Calculated properties

Ga5AlAs5Sb in Pm, neutral F interstitial, 24-atom cell, from the pure elements by PBEsol+D3 (remark: doubtful: it includes the strain energy of another functional's geometry) => defect formation enthalpy ΔH_f -2.56 eV
stannite Cu2CdGeSe4 in I-42m, Cr substituting for Ge, 1 in 5 by GGA-PBEsol => net spin magnetic moment per cell 2 Bohr magnetons, maximum site-projected spin moment 2.232 Bohr magnetons
ordered Mo0.5W0.5O3 in P4mm, neutral F in an interstitial position, 32-atom supercell, elemental reference states by SCAN (remark: doubtful: it includes the strain energy of another functional's geometry) => defect formation enthalpy ΔH_f 0.23 eV
Ti4 Zn1 in I4/mmm, neutral Ti antisite on the Zn site, 25-atom supercell, Ti-rich conditions by DFT-LDA (remark: doubtful: it includes the strain energy of another functional's geometry) => defect formation enthalpy ΔH_f 0.51 eV
Sc6 Se8 Zr1 in I4/mmm, neutral interstitial Zr, 30-atom simulation cell by HSE => N(E) within ~0.4 eV of E_F 0.379 states/eV per atom
Ba6 Cu1 Ni1 in P-31c by GGA-PBEsol => C33 27.61 GPa, C44 7.55 GPa, polycrystalline Poisson's ratio ν (Hill average) 0.241, longitudinal sound velocity v_l (polycrystalline) 2.356 km s⁻¹, polycrystalline shear wave velocity 1.375 km s⁻¹, θ_D^el 126.8 K
Al2 As5 B4 Sb1 in Cm by PET-OMAD-S (machine-learned potential) => formation energy from the elements 0.09 eV/atom
(010)-oriented ordered K0.5Na0.5TlO surface in Cm, d_slab = 5.3 Å by r²SCAN+D3(BJ)-ATM => surface energy 0.51 J m⁻²
Fe1 Mg2 Pd9 in P4/mmm, neutral Fe monovacancy, 48-atom simulation cell by r²SCAN => N(E) within ~0.4 eV of E_F 0.808 states/eV per atom, spin polarisation near the Fermi level -19.98 %, net spin magnetic moment per cell 16.29 Bohr magnetons, maximum site-projected spin moment 3.591 Bohr magnetons
Cd1 Cu2 Se3 Si1 Te1 in Cm by PET-OMat-S (machine-learned potential) => cell volume per atom 24.4 A^3/atom
(100)-oriented I5 In2 Tl3 surface in C2/m, d_slab = 14.0 Å by MS-B86bl (remark: doubtful: it includes the strain energy of another functional's geometry) => surface energy 0.08 J m⁻²
(010)-oriented Co1 V5 surface in Cmmm, d_slab = 18.3 Å by GGA-PBEsol => work function 4.88 eV
(11-20)-oriented ordered Ba0.5Ca0.5As surface in P-6m2, d_slab = 11.8 Å by HSE => calculated VBM–CBM gap 0.17 eV
Br4 Fe1 Na2 in Cmmm by MACE-MPA-0 (machine-learned potential) => formation energy from the elements -1.21 eV/atom
ordered PtSe1.8Te0.2 in P1, neutral Pt monovacancy (site 2 of 5), 30-atom simulation cell by rVV10 => N(E) within ~0.4 eV of E_F 0.396 states/eV per atom
(100)-oriented B1 Ge1 Na1 O4 surface in I-4, d_slab = 7.2 Å by GGA-PBEsol => surface energy 0.83 J m⁻²
In2 O1 Sc6 in Fm-3m, neutral O monovacancy, 36-atom supercell, elemental reference states by HSE (remark: doubtful: it includes the strain energy of another functional's geometry) => defect formation enthalpy ΔH_f 6.07 eV
ordered ZnSn0.25Si0.75P2 in C2 by M06-SX => calculated VBM–CBM gap 2.04 eV
(100)-oriented Ir3 Ni7 surface in C2/m, d_slab = 12.6 Å by HSE (remark: doubtful: it includes the strain energy of another functional's geometry) => surface energy 2.65 J m⁻²
Ni4 Ti3 in R-3, substitutional Be impurity at the Ni site (14-fold site), 1 out of 16 by AM05 => N(E) within ~0.4 eV of E_F 0.919 states/eV per atom
(001)-oriented Ba2 Nb1 O4 surface in I4/mmm, d_slab = 19.8 Å by optPBE-vdW => N(E) within ~0.2 eV of E_F 0.455 states/eV per atom
Cs2 S1 Se1 Te1 in Cc by MACE-MPA-0 (machine-learned potential) => cell volume per atom 43.9 A^3/atom
Ni9 Pd1 Pt2 in P4/mmm by BEEF-vdW => N(E) within ~0.4 eV of E_F 1.456 states/eV per atom, spin polarisation near the Fermi level -60.65 %, maximum site-projected spin moment 0.720 Bohr magnetons
Al1 Pd2 Pt1 in Fmmm by r²SCAN+rVV10 => N(E) within ~0.4 eV of E_F 0.544 states/eV per atom
Si5 Yb3 in P31m by optB86b-vdW => N(E) within ~0.4 eV of E_F 0.381 states/eV per atom
(110)-oriented ordered Mg0.5Zn0.5Sc surface in Fm-3m, d_slab = 9.7 Å by GGA-PBEsol => calculated VBM–CBM gap 0.00 eV
ordered In0.25Ga0.5Al0.25P in P3m1 by r²SCAN+SOC => calculated widest DOS gap near the Fermi level E_F 1.401 eV, calculated occupied-unoccupied gap 1.401 eV
Nb1 Pd2 Pt5 in I4/mmm, neutral Nb antisite on the Pd site, 32-atom simulation cell by GGA-PBEsol => N(E) within ~0.4 eV of E_F 0.779 states/eV per atom
(010)-oriented Pd5 Te1 surface in C2/m, d_slab = 4.0 Å by r²SCAN => surface energy 1.44 J m⁻²
Ge8 Mo1 Ti3 in Pm by rVV10 => N(E) within ~0.4 eV of E_F 0.523 states/eV per atom
Ni1 Pd7 in Fm-3m, neutral H in an interstitial position, 32-atom supercell, Ni-rich conditions by MACE-MPA-0 (machine-learned potential) => defect formation enthalpy ΔH_f -0.24 eV
Ga6Te4SeS, neutral S-on-Te antisite (site 4 of 4) in a sheet, 60-atom cell by r²SCAN+D4 (remark: doubtful) => VBM depth below vacuum 5.59 eV